Simulation summary

With vdW-DF-C09, we obtain for RuWO5 in P4/mmm (remark: doubtful: it includes the strain energy of another functional's geometry) an energy relative to the I4mm order of 1.073 meV/atom.
With PET-MAD-S 1.6 (machine-learned potential), we obtain for orthorhombic Cu2O3Sr in Cmmm ((010) in-plane biaxial strain of -2.4%) an energy relative to the unstrained cell of 9.076 meV/atom and a mean in-plane stress, positive in tension of -4.813 GPa.